Computed values

At the hybrid DFT (HSE06) level, a (0001) slab of BeO in P6$_{3}$/m (4.1 Å thick film) shows a mean distance to the closest neighbouring atom of 1.529 Å, a film thickness (nucleus to nucleus) of 2.725 Å and a shortest interatomic distance of 1.512 Å.
According to HSE03, a (110) slab of Hf$_{2}$Zr$_{2}$NbN$_{5}$ in I4mm (4.5 Å thick film) has a vacuum work function of 2.8 eV.
At the DFT (r2SCAN) level, Sc$_{5}$Ag$_{4}$Al in P4/mmm shows a length of lattice vector a of 3.409 Å and a cell parameter along the c axis of 17.07 Å.
According to DFT (PBEsol), a neutral Al vacancy (next to 8 Al, 2 Cu and 2 Ti) in TiAgCuAl9 in P4mm (24-atom cell, from the pure elements) has an energy of formation of 1.3 eV.
According to DFT (PBEsol), HfZrTiNi$_{4}$As$_{3}$P in Pm has a volume of 15 A^3/atom.
At the AM05 level, a (110) slab of FeRh$_{5}$Ga$_{4}$ in P4/mmm (6.3 Å thick film) shows a net spin moment of 0.4 μB/atom.
According to DFT (PBEsol), Ca$_{9}$Ag$_{18}$Cd$_{2}$Ga$_{16}$ in I4mm (two solute atoms near each other) (remark: doubtful) has a pair interaction energy (negative = attractive) of -0.040 eV.
According to DFT (r2SCAN), a (100) film of NiAl2 (about 13 Å thick ({111} on the underlying cubic axes), with Ga for the outermost Al) has a vacuum work function of 4.6 eV.